Crystal, System, Functional, Shortest Zn-Ru distance from the solute [Å], Bader charge of the Zn solute [e], Voronoi volume of the Zn solute [Å³]
Zn atom at the [1-100]-axis symmetric tilt grain boundary on the (11-22) plane of hcp Ru, "most stable site, one solute atom per 0.95 nm²", r²SCAN, 2.63, 0.32, 14.6